Simulation summary

| Formula | Space group | Case | Functional | Remark | Result |
|---|---|---|---|---|---|
| Ti3Ge | I-4 | - | r²SCAN | - | heat of formation -0.49 eV/atom |
| Ba8Zr3Sb4O24 | Cmmm | - | r²SCAN | - | modulus of rigidity 82 GPa; Young's modulus (Y) 204 GPa |
| Na3CuSc2In2S8 | P2/m | (102) surface, slab: large | the study of adsorption in HSE06 (starting from r2SCAN+rVV10's structures) | - | adsorption energy E_ads of CO calculated with the HSE06 hybrid functional -0.42 eV |
| RbTaN2 | Pna21 | - | DD-RSH-CAM with spin-orbit coupling | - | computed E_g^dir − E_g (DD-RSH-CAM) 0.06 eV |
| Mo2NbO8F | P21/m | - | r2SCAN+rVV10 | - | computed minimum direct energy gap 3.32 eV; computed electronic band gap E_g with SOC included 2.55 eV |
| Ga2MgN2 | R-3m | - | r²SCAN | - | density 5.48 g/cm³; decomposition energy ΔE_d (compound minus competing phases) -1 meV per atom; cohesive energy per atom 4.05 eV/atom |
| TaCu2AgSe4 (0 0 1) surface | P-42m | slab: large | the study of adsorption in HSE06+D4 (starting from r2SCAN's structures) | - | HSE06-D4 adsorption energy of CO -0.90 eV |
| TlPd5Y | Cmmm | - | r²SCAN | - | heat of formation -0.60 eV/atom |
| ordered Sn0.5Si0.5O2 | I41/amd | - | r2SCAN+rVV10 | - | net magnetic moment μ 0.00 Bohr magnetons per atom |
| Tl2Zr3B4 | P-6m2 | - | r2SCAN+rVV10 | - | net magnetic moment μ 0.00 Bohr magnetons per atom |
| chalcopyrite MgSiAs2 | I-42d | - | DD-RSH-CAM with spin-orbit coupling | - | computed E_g^dir − E_g (DD-RSH-CAM) 0.00 eV |
| InReFe2 | Cmcm | - | r²SCAN | with most of the surface rearranged | elongation of the equilibrium crystal shape 1.02; weighted surface energy γ̄ (Wulff shape) 0.53 J m-2 |